formula & symmetry & case & method & remark & result \\
\hline
α-cristobalite SiO2(101) with 4.9 single silanols per nm² & - & band of the Si-O stretch of OH bonded to Si (mixed with the bend of OH bonded to Si; motion of the slab's own bonds; 7 modes per cell) at the reacting site before the step O-H* + Si(nPr)(OMe)3 → O-Si(OMe)3* + C3H8, 1.6 nm² cell & DFT (PBEsol) & - & average interatomic distance in the bonds that stretch 1.642 Å \\
monoclinic ZrO2 & P21/c & Cu on Zr's site, net spin 3 μB at charge +2 and 2 μB at charge +1 & hybrid DFT (HSE06) & the same atoms are lower as another defect; the spin is unsure; the host also self-traps holes; such energies were too low in their lab check & vertical valence-band-to-defect transition energy, initial charge +2 1.56 eV \\
amorphous indium gallium zinc oxide with an atomic ratio of In:Ga:Zn = 1:3:6 & - & O atom (bonded to 1 In and 3 Zn at 1.92 to 2.24 Å), quenched structure 5, no defects & r²SCAN with semicore states & such values missed their lab check; a learned potential made the glass & C_Q(¹⁷O) -2.17 MHz \\
an extra Li atom in amorphous TiSi2O6 & - & charge +1, Fermi level at mid-gap, mean over cells' lowest sites & DD-PBE0 on r²SCAN geometries & not checked against measurements; a learned potential made the glass & solution energy relative to a free lithium atom -5.04 eV \\
Lu-doped antipolar orthorhombic Pbca Hf₀.₅Zr₀.₅O₂ with 6.25% Lu on the cation sites and 1.56% charge-compensating O vacancies on the O sites & - & Hf₁₅Zr₁₅Lu₂O₆₃ SQS supercell, one configuration, matched to the polar phase's (001) plane at 0% biaxial strain, own lowest-energy orientation & r²SCAN+rVV10 & - & average effective coordination number of Lu 6.4; mean bond length around Lu 2.220 Å; average effective coordination number of Hf 6.8; mean bond length around Hf 2.136 Å; average effective coordination number of Zr 6.7; mean bond length around Zr 2.149 Å \\
near-interface Ge dangling-bond defect backed by one Ge and two Si at SiO₂ on relaxed Si₀.₂₅Ge₀.₇₅(001) & - & 1.4 Å into the Si0.25Ge0.75 from interface 1, total charge 0, reaction: Ge• + NH3 → Ge-NH2 + H & HISS & one path at one site in one model; the bonds that change differ from those named; the released atom ends up bonded, not free; an end point may not be fully relaxed; the path dips below its start; not checked against measurements & forward activation energy 1.69 eV \\
a rearranged form of amorphous Al2O3 with OH, after adsorbing 3.6 HF per nm² & - & 1.11 nm² cell & r²SCAN+rVV10 & a rebuilt layer, which a real surface needn't reach; from a provisional projection; one patch of a glass that a learned potential made & mean ICOHP of the intact O–Al back bonds before modification, for surface O bonded to 1 H of the added atoms -5.53 eV; final-state average ICOHP of the unbroken back bonds to Al of surface O atoms having 1 added H neighbours -5.73 eV \\
SrO-ended tetragonal SrTiO₃(001) after HCl adsorption at 2.5 per nm² on the bare surface & - & removal of one surface atom as SrCl2(g), 1.21 nm² slab cell & RPBE//r²SCAN+rVV10 & not checked against measurements; an upper bound & lowest removal energy found among the sites, with any ligands supplied by the surface 2.79 eV \\